First-principles data

[r2SCAN] CaHf4TiCo4PtSb6 [P3m1]: cell volume per atom = 20.1 A^3/atom
[r2SCAN+rVV10] Li6La5Se8 [R-3m]: net magnetization = 0.00 μ_B/atom
[r2SCAN+rVV10, without spin-orbit coupling, at 300 K] alpha-arsenic triselenide: electron effective mass for density of states calculations = 2.82 m0, DOS effective mass m_d* for holes = 1.90 m0
[r2SCAN] LaCuO2 [P63/mmc]: net magnetization = 0.00 μ_B/atom
[r2SCAN+DMFT at 600 K with a fixed double counting, paramagnetic, with an assumed rate for phonons] MgFeGe [P4/nmm], double counting: fixed, bands: r2scan, kelvin: 600: DMFT resistivity at 600 K = 258 micro-ohm cm
[PBEsol+DMFT at 600 K with no U on the anions] MnRh2O4 [Fd-3m], double counting: following, bands: pbesol, kelvin: 600, wavelength: 633: computed paramagnetic bandgap E_g in the dynamical mean-field theory optics calculation = 1.6 eV, R(633 nm) from DMFT = 29 %, DMFT absorption coefficient at 633 nm = 8.8 per μm, optical absorption edge of the insulator at α = 5 μm⁻¹ from dynamical mean-field theory = 1.8 eV, fraction of incident solar energy absorbed by the 200 nm insulating layer in DMFT = 47 %
[r2SCAN] Re8BC [P-6m2]: shear modulus G = 203 GPa, Young's modulus = 519 GPa
[AMSET without the carriers' screening of phonons (r2SCAN's bands fitted to HSE06's, with spin-orbit coupling)] MgAs4 [P41212], temperature: 300, bands: hse06, carriers: holes, doping: 19: thermoelectric power from AMSET for 10¹⁹ holes/cm³ at 300 K = 384 μV/K, (S²σ)_max for hole doping (AMSET, T = 300 K) = 19.4 μW/(cm K²), (S²σ)_max for hole doping along the highest-PF axis (AMSET, T = 300 K) = 20.9 μW/(cm K²), p-type power factor anisotropy at 300 K (AMSET, best-axis peak over worst-axis value at the same doping) = 1.3, p-type zT_max at 300 K for an assumed κ_lat = 0.35